Computed values

According to MACE-MPA-0 (machine-learned potential), BaFeCoP₂ (space group I4̄m2, no. 119) has a B_0 of 95 GPa.